{"compound": "Mn-Fe-Pt-Ni compound MnFe₄PtNi₄", "space_group": "P4mm", "system": "(110) slab, 5.4-Å-thick slab", "method": "r2SCAN", "mean density of states in a window of roughly ±0.2 eV centred on EF [states/eV per atom]": 0.730, "DOS spin polarization near EF [%]": -51.21, "maximum local spin moment [Bohr magnetons]": 4.324}
{"compound": "NiAl6", "space_group": "R-3", "system": "(10-10) surface, 10.5 Å film", "method": "HSE06", "mean density of states in a window of roughly ±0.2 eV centred on EF [states/eV per atom]": 0.320}
{"compound": "zirconium tantalum tungsten carbide (ZrTa₂WC₄)", "space_group": "R3m", "method": "optB88-vdW", "mean density of states in a window of roughly ±0.2 eV centred on EF [states/eV per atom]": 0.324}
{"compound": "Fe-Co-Ni compound Fe₅CoNi₄", "system": "film, in (110) orientation,, ~8 Å thick ({310} of the parent tetragonal lattice), outermost Fe replaced by Pd", "method": "v2-sregTM", "mean density of states in a window of roughly ±0.2 eV centred on EF [states/eV per atom]": 0.837, "DOS spin polarization near EF [%]": -59.67, "maximum local spin moment [Bohr magnetons]": 2.942}
{"compound": "YbCeSe3", "space_group": "Cmcm", "method": "r2SCAN", "mean density of states in a window of roughly ±0.2 eV centred on EF [states/eV per atom]": 2.036}
{"compound": "Co2Ni2GeSi3", "space_group": "Fmm2", "system": "(110) surface, 4.4 Å film", "method": "r2SCAN", "mean density of states in a window of roughly ±0.2 eV centred on EF [states/eV per atom]": 0.456, "maximum local spin moment [Bohr magnetons]": 1.031}
{"compound": "Nb-Ni-Al compound NbNi₂Al₅", "space_group": "I4/mmm", "system": "(100) slab, 7.9-Å-thick slab", "method": "HSE06", "mean density of states in a window of roughly ±0.2 eV centred on EF [states/eV per atom]": 0.267}
{"compound": "Mg-Zr-Zn compound MgZrZn₂", "space_group": "Fm3̄m", "method": "AM05", "mean density of states in a window of roughly ±0.2 eV centred on EF [states/eV per atom]": 0.320, "average vF [10⁵ m/s]": 5.443}
{"compound": "Dy-Cu-Sn compound DyCuSn", "space_group": "P6₃mc", "method": "TASK", "mean density of states in a window of roughly ±0.2 eV centred on EF [states/eV per atom]": 1.519, "DOS spin polarization near EF [%]": -93.64, "maximum local spin moment [Bohr magnetons]": 4.749}
{"compound": "Cr-Fe-Al compound Cr₂FeAl", "space_group": "F4̄3m", "system": "(110) slab, 6.0-Å-thick slab", "method": "PBEsol", "remark": "doubtful", "mean density of states in a window of roughly ±0.2 eV centred on EF [states/eV per atom]": 0.959, "DOS spin polarization near EF [%]": -15.60, "maximum local spin moment [Bohr magnetons]": 2.505}
{"compound": "CHf₂N₂Nb₂ (100) surface", "space_group": "Imm2", "system": "11.0-Å-thick slab", "method": "r2SCAN", "mean density of states in a window of roughly ±0.2 eV centred on EF [states/eV per atom]": 0.419}
{"compound": "ordered In₀.₅Ga₁.₅NSb (112̄0) surface", "space_group": "R3m", "system": "5.7-Å-thick slab", "method": "PBEsol", "mean density of states in a window of roughly ±0.2 eV centred on EF [states/eV per atom]": 0.101}